Computed values

Compound, Symmetry, Case, Functional, Remark, Result, experiment
hexagonal WC, #187, -1.5% (0001) biaxial strain, PBE, -, a 2.881 Å; lattice parameter c 2.865 Å; density ρ 15.79 g/cm3; mean nearest-neighbor separation 2.195 Å; smallest first-neighbour distance of carbon 2.195 Å; maximum first-shell C–neighbour separation r_max 2.195 Å, "unstrained WC (hP2, P-6m2): a = 2.91 Å; unstrained WC (simple hexagonal, P-6m2): density 15.7 g/cm³"
w-BN, P63mc, -2.4% uniaxial strain along [11-20], GW (G₀W₀@PBE), -, calculated band-gap energy 6.5 eV, "unstrained BN (hexagonal, P63/mmc): band gap 6.0 eV"
TaNBr, #156, -, PBE+D3(BJ), -, mean density of states in a window of roughly ±0.4 eV centred on EF 0.424 states/eV per atom, -
InScZnO4, #160, -1.6% (11-20) biaxial strain, PBE, -, effective mass of electrons 0.27 m0, -
ZnPbO3, #12, -, PBE+D3(BJ), -, Pb-site bond length averaged over the 6 nearest neighbours 2.227 Å, -
Ga2Al3As5, R3m, -, LDA, -, enthalpy of formation -0.4 eV/atom, -
PbSiAs2, #160, -, r2SCAN+rVV10, -, average volume per atom 29 Å^3/atom, -
NiMgTi2O6, #146, -, CHGNet 0.3.0 (machine-learned potential), -, average volume per atom 10 Å^3/atom, -
VSiC2, #156, using the NbSiC2 cell parameters, r2SCAN, -, magnetic moment 0.2 Bohr magnetons per atom, -
HfSiC2, #160, -, HSE06@PBE, -, calculated band-gap energy 2.1 eV, -
Ag3VO4, C2/c, +3% biaxial strain in the (001) plane, revTPSS, -, effective mass of electrons 1.40 m0, -
Mg3Sc, #221, -, r2SCAN+rVV10, -, mean density of states in a window of roughly ±0.2 eV centred on EF 0.814 states/eV per atom; average Fermi velocity 4.783 10⁵ m/s; Voigt–Reuss–Hill shear modulus 14.90 GPa; Hill Young's modulus EH 40.34 GPa; second-order elastic constant C11 46.27 GPa; second-order elastic constant C12 45.94 GPa, -
CoNiGeSi, #11, -1% (010) biaxial strain, PBEsol, -, average volume per atom 12 Å^3/atom, -
NbSiC2, Pm, +2.4% biaxial strain in the (001) plane, r2SCAN, -, maximum first-shell Nb–neighbour separation r_max 2.407 Å; relative change in the (001) interplanar spacing -1.942 %, -
delafossite ScCuO2, #166, shear strain of +0.75% between the [11-20] and [1-100] directions, PBEsol, doubtful, effective mass of electrons 0.65 m0, -
MnFeCo6, P4/mmm, -, PBE, -, density ρ 8.739 g/cm3; mean nearest-neighbor separation 2.495 Å; a 3.538 Å; lattice parameter c 7.049 Å; Co-site bond length averaged over the 12 nearest neighbours 2.499 Å, -
Al3As2Sb, #21, -, LAK, -, enthalpy of formation -0.4 eV/atom, -
Mg4InCrO7, P63/mmc, -, PBE+U, -, magnetic moment 0.2 Bohr magnetons per atom, -
Fe2CoMn, #160, -1.5% (0001) biaxial strain, LAK, -, calculated band-gap energy 0.0 eV, -
TiTaS2Te2, -, "2D sheet, both in-plane lattice constants changed by +2%", SevenNet-l3i5 (machine-learned potential), -, strain energy 5.383 meV atom⁻¹; avg. in-plane σ2D (tension > 0) 1.132 N/m, -
ScMnNi2P2, #31, -, PBEsol, -, magnetic moment 0.5 Bohr magnetons per atom, -
SnSi7, #25, -, SevenNet-l3i5 (machine-learned potential), -, Debye characteristic temperature from elastic data 428.8 K, -
CrB-type ZrAl, #63, -, PBE, -, mean density of states in a window of roughly ±0.2 eV centred on EF 0.715 states/eV per atom; average Fermi velocity 3.930 10⁵ m/s, -
BiSbS3, -, sheet, PBEsol, without LO-TO splitting, maximum zone-center phonon frequency (no LO-TO splitting) 276 1/cm, -